DFT results

tetragonal Cu₃AsS₄, neutral point defect Vac_Cu, copper-rich environment / r2SCAN / E_form: 0.61 eV
Li₇Ti₁₁O₂₄ in C2/m, neutral point defect Vac_O, oxygen-rich environment / r2SCAN / E_form: 5.92 eV
SrPdGe₃ in I4mm, neutral point defect Vac_Sr, strontium-rich environment / r2SCAN / E_form: 3.48 eV
Na₃SmCl₆ in R3, neutral point defect Vac_Sm, samarium-rich environment / r2SCAN / E_form: 12.44 eV
1:2 ordered perovskite Ba₃CoNb₂O₉, neutral point defect Vac_O, oxygen-rich environment / r2SCAN / E_form: 5.27 eV
Ba₃Sc₂WO₉ in P3̄m1, neutral point defect Vac_O, oxygen-rich environment / r2SCAN / E_form: 6.16 eV
BaZnO₂ in Cmcm, neutral point defect Vac_Zn, zinc-rich environment / r2SCAN+rVV10 / E_form: 4.99 eV
Ag2HgGeTe2S2 in P1, neutral Ag vacancy, Ag-rich / r2SCAN / E_form: 0.49 eV